With DFT-r2SCAN, we obtain for Ag1 Nb3 (P4/nmm, no. 129) a net magnetization of 0.00 Bohr magnetons per atom.

With DFT-r2SCAN, we obtain for ErZn2 (Imma) (remark: 4f moments left out) a net magnetization of 0.00 Bohr magnetons per atom.

With r2SCAN+rVV10, we obtain for RhBi2 (P21/c) a net magnetization of 0.00 Bohr magnetons per atom.

Calculations on C3 Co1 Li2 Y3 (P4_2/mmc, no. 131) with DFT-r2SCAN yield a net magnetization of 0.00 Bohr magnetons per atom.

With r2SCAN+U, we obtain for Mn1 Ni3 O4 (Pm-3m, no. 221) a net magnetization of 0.00 Bohr magnetons per atom.

With DFT-r2SCAN, we obtain for I2 O12 Zn5 (R3, no. 146) a net magnetization of 0.00 Bohr magnetons per atom.

With DFT-HSE06, we obtain for BeAl2SiN4 (I-42m) a net magnetization of 0.00 Bohr magnetons per atom.

Calculations on Au1 Cs1 In4 Rb1 Tl2 (P4/nmm, no. 129) with r2SCAN+rVV10 yield a net magnetization of 0.00 Bohr magnetons per atom.

With DFT-r2SCAN, we obtain for SrTa2As2O9 (R-3m) a net magnetization of 0.00 Bohr magnetons per atom.

With r2SCAN+rVV10, we obtain for Cs3Bi2Ta3O12 (P21/m) a net magnetization of 0.00 Bohr magnetons per atom.

Calculations on Dy1 Na2 O6 Re1 (P2_1/c, no. 14) with DFT-r2SCAN (remark: 4f moments left out) yield a net magnetization of 0.00 Bohr magnetons per atom.

Calculations on Bi12 Ga11 Mn1 O48 (Cmmm, no. 65) with DFT-HSE06 yield a net magnetization of 0.06 Bohr magnetons per atom.

With DFT-r2SCAN, we obtain for Cu2 Nb3 Sn2 (P4/mmm, no. 123) a net magnetization of 0.00 Bohr magnetons per atom.

With DFT-r2SCAN, we obtain for Ca1 Ge2 Ni1 (Cmcm, no. 63) a net magnetization of 0.00 Bohr magnetons per atom.

With DFT-r2SCAN, we obtain for Ge11 Hf6 (P1, no. 1) a net magnetization of 0.00 Bohr magnetons per atom.

With r2SCAN+rVV10, we obtain for Ga1 Li1 Te2 (P3m1, no. 156) a net magnetization of 0.00 Bohr magnetons per atom.

Calculations on MgCd11Zn11BeO24 (P1) with B3LYP yield a net magnetization of 0.00 Bohr magnetons per atom.

With r2SCAN+rVV10, we obtain for F11 Pb3 Ta1 (Fmmm, no. 69) a net magnetization of 0.00 Bohr magnetons per atom.

With DFT-r2SCAN, we obtain for stannite-type CuZn2GaS4 a net magnetization of 0.00 Bohr magnetons per atom.

With DFT-r2SCAN, we obtain for O6 Pb2 Zr1 (P4_2/mnm, no. 136) a net magnetization of 0.00 Bohr magnetons per atom.

Calculations on Ir2 Mg9 O130 Te59 (P1, no. 1) with DFT-r2SCAN yield a net magnetization of 0.00 Bohr magnetons per atom.

Calculations on Ag2 Mg1 Se4 Si1 (I-4, no. 82) with r2SCAN+rVV10 yield a net magnetization of 0.00 Bohr magnetons per atom.

With r2SCAN+rVV10, we obtain for Cu17 S8 (P2, no. 3) a net magnetization of 0.00 Bohr magnetons per atom.

Calculations on orthorhombic perovskite YInO3 with DFT-HSE06 yield a net magnetization of 0.00 Bohr magnetons per atom.